Calculated properties

Formula  Case  Theory  Remark  Oxygen-17 quadrupolar coupling C_Q [MHz]  Electric field gradient asymmetry parameter
amorphous oxide with a metal composition of In:Ga:Zn = 1:4:1  O atom (bonded to 1 In and 2 Ga; 3.55 Å from the defect) at an O vacancy (charge 0; the missing O was bonded to 1 In, 1 Ga and 1 Zn; nearest metals Ga at 1.5 Å, In at 1.8 Å, Zn at 2.5 Å, Ga at 3.3 Å and Ga at 3.5 Å)  r²SCAN  such values missed their lab check; a learned potential made the glass  5.01  0.43